| crystal | space group | case | functional | computed E_gap [eV] |
|---|---|---|---|---|
| Sn4CuNi2 | R-3m | (10-11)-oriented surface, 3.6-Å-thick slab | HISS | 0.00 |
| CdTlBr3 | Pnma | (010)-oriented surface, 4.1-Å-thick slab | HISS | 5.08 |
| SnHfSc | P4/nmm | (100)-oriented surface, 6.3-Å-thick slab | HISS | 0.00 |
| Pb2SBr2 | R-3m | - | r2SCANh | 2.26 |
| PbMg2S3 | P-3m1 | (11-20)-oriented surface, 7.6-Å-thick slab | HSE06 | 2.43 |
| CuNiBa2 | R3m | (11-20)-oriented surface, 4.3-Å-thick slab | HISS | 0.00 |
| SnTi5 | Cmmm | - | HSE06 | 0.00 |
| NbWMoSe6 | Cm | sheet, 2 layers | rVV10 | 0.00 |
| AlAuSr2 | R3m | - | HSE06 | 0.00 |
| Al5Cu2AgCo2 | Cm | - | HSE06 | 0.00 |
| Mo2TaTi | Cmcm | (001)-oriented surface, 6.7-Å-thick slab | HSE06 | 0.00 |
| Ag4CuAuV2Te8 | I-4m2 | - | DSH | 1.26 |
| ZnCu2La3 | P4/mmm | (110)-oriented surface, 7.7-Å-thick slab | r2SCAN+D4+SOC | 0.00 |
| Ga2Ru2La2C | - | film with its surfaces parallel to the (100) planes, around 13 Å in thickness, indices relative to the ordered structure's axes | HSE12s+SOC | 0.00 |
| NiRu4Hf5 | P4/mmm | (110)-oriented surface, 4.5-Å-thick slab | HSE06 | 0.00 |
| Al3RhMg2 | P63/mmc | (10-10)-oriented surface, 13.6-Å-thick slab | PBEsol | 0.00 |
| NiRhLaSi2 | I-4m2 | (100)-oriented surface, 8.1-Å-thick slab | r2SCAN | 0.00 |
| CoTiSi4 | R-3m | (11-20)-oriented surface, 3.6-Å-thick slab | HSE06 | 0.00 |
| half-Heusler RuHfSb | - | (110)-oriented surface, 13.2-Å-thick slab | HSE06 | 0.00 |
| Ti2WO6 | - | film with its surfaces parallel to the (10-10) planes, ca. 13 Å thick, in the ordered crystal's own setting, outermost Ti sites occupied by Mo | HISS | 0.00 |
| Zr2Hf3S6Te4 | Cm | freestanding sheet, 2L | HSE06+D3(BJ) | 0.00 |
| V8Mo4Cr | C2/m | (001) surface, 9.1 Å film | r2SCAN+rVV10 | 0.00 |
| Ga3Cs2 | I4/mmm | - | HSE06 | 0.17 |
| Sn5SSe4 | C2/m | (110)-oriented surface, 7.9-Å-thick slab | HSE06 | 1.07 |
| CdCu2SiS3Se | Cm | (010)-oriented surface, 15.5-Å-thick slab | HISS | 2.90 |
| AuRbCsCl | R3m | (11-20)-oriented surface, 14.4-Å-thick slab | vdW-DF-cx | 2.68 |
| Pt2Hf | - | film with its surfaces parallel to the (101) planes, ~13 Å thick ({301} of the parent tetragonal lattice), outermost Pt replaced by Pd | r2SCAN | 0.00 |
| Fe9Ge | C2/m | (010)-oriented surface, 4.0-Å-thick slab | HSE06 | 0.00 |
| PdLaGe2Si | - | film with its surfaces parallel to the (100) planes, around 11 Å in thickness, indices relative to the ordered structure's axes | vdW-DF2 | 0.00 |
| Sn2Ag2Ca | Fmmm | - | MS-PBEl | 0.00 |
| Mg2Zn3S3O2 | P1 | - | r2SCANh | 3.07 |
| TiHf2S5Se | Cm | freestanding sheet, 1 monolayer | HISS | 1.69 |